DFT results

Within HSE06 on r2SCAN geometries, a Zn atom (bonded to 4 O at 1.88 to 2.17 Å) in amorphous InGaZnO4 generated with a cooling rate of 270 K/ps (pristine structure from quench run 1) (remark: such values missed their lab check; a learned potential made the glass; the sign means little, as η is near 1) is found to have a ⁶⁷Zn NQCC (C_Q) of 39.4 MHz.